[diffusion Monte Carlo on cohesion (with LDA's fixed nodes)] BeAl2SiN4 [I-42m]: diffusion Monte Carlo cohesive energy = 5.81 eV/atom